Calculated properties

We ran LDA on Ga3AlN4 in C2/m (remark: doubtful) and found that its harmonic average of the effective mass of holes over crystal directions is 0.770 m₀.

We ran PBE on sodium tungstate (Na2WO4) in No. 227 and found that its harmonic average of the effective mass of holes over crystal directions is 4.469 m₀.

We ran PBE on cubic hafnium oxide and found that its harmonic average of the effective mass of holes over crystal directions is 0.731 m₀.

We ran LAK on a two-dimensional (2D) nanosheet of NbOBrI (remark: doubtful) and found that its harmonic average of the effective mass of holes over crystal directions is 2.345 m₀.

We ran r2SCAN+rVV10 on TaVMoO8 in Cm (-1% uniaxial strain along [001]) and found that its harmonic average of the effective mass of holes over crystal directions is 2.248 m₀.

When GaIn2P3 in No. 8 is calculated with LAK, the harmonic average of the effective mass of holes over crystal directions is 0.250 m₀.

We ran PBE on a two-dimensional (2D) nanosheet of Al2SeS and found that its harmonic average of the effective mass of holes over crystal directions is 2.628 m₀.

When potassium dichloroargentate (KAgCl2) in No. 164 (at the lattice parameters of RbAgCl2) is calculated with PBEsol, the harmonic average of the effective mass of holes over crystal directions is 1.498 m₀.

When MgSnS2 in No. 99 is calculated with rSCAN (remark: doubtful), the harmonic average of the effective mass of holes over crystal directions is 0.733 m₀.

When TiSnPb2O6 in No. 38 is calculated with RPBE (remark: doubtful), the harmonic average of the effective mass of holes over crystal directions is 0.716 m₀.

When ZnCa4O5 in No. 139 is calculated with PBE (remark: doubtful), the harmonic average of the effective mass of holes over crystal directions is 1.110 m₀.

We ran PBEsol on Bi2GaInS6 in P-6m2 (+3% uniaxial strain along [0001], other dimensions held) and found that its harmonic average of the effective mass of holes over crystal directions is 0.672 m₀, its E_strain is 5.931 meV/atom and its uniaxial stress σ (positive in tension) is 2.649 GPa.

We ran PBE+D3(BJ) on W2Mo2S3Se5 in P3m1 (+0.75% biaxial strain in the (0001) plane) and found that its harmonic average of the effective mass of holes over crystal directions is 0.962 m₀, its E_strain is 1.538 meV/atom and its average in-plane normal stress (+ tensile, − compressive) is 1.877 GPa.

When Mg3Zn2O5 in R-3m (-3% biaxial strain in the (0001) plane) is calculated with r2SCAN, the harmonic average of the effective mass of holes over crystal directions is 1.188 m₀.

When double perovskite TiCa2SiO6 (+4.5% biaxial strain parallel to (001), zero out-of-plane strain) is calculated with PBE (remark: doubtful), the harmonic average of the effective mass of holes over crystal directions is 1.137 m₀.

We ran PBE on Al4P3As in No. 115 (+2.25% (001) biaxial strain) and found that its harmonic average of the effective mass of holes over crystal directions is 0.311 m₀, its E_strain is 7.843 meV/atom and its average in-plane normal stress (+ tensile, − compressive) is 2.571 GPa.